Calculated properties

Compound & Method & Remark & Grain boundary energy [J/m²] \\
\hline
the asymmetric 71° grain boundary (0 -1 1)/(2 -3 1) in δ-Ni2Si & PBEsol & not checked against measurements & 0.59 \\